r2SCAN ΔSCF on r2SCAN+rVV10 geometries run on uncovered (110) face of tungsten, surface W atom (bonded to 10 W, and to C and W of the adsorbate; 0.2 Å above the adsorbate-free surface's top heavy atom; one of 3 alike) beside reacted W(CO)6 (split into C5O5W (on W) and CO (on W)), θ = 0.88 nm⁻² (remark: its lab check passed, but had no case like this; other products may be lower) finished: core-level W 4f7/2 binding energy (from the Fermi level, calibrated to one measured line) = 31.33 eV, core-level W 4f7/2 binding-energy shift (relative to the substrate's own line) = -0.06 eV, initial-state part of the W 4f7/2 shift (relative to the substrate's own line) = -0.03 eV, final-state (screening) part of the W 4f7/2 shift (relative to the substrate's own line) = -0.03 eV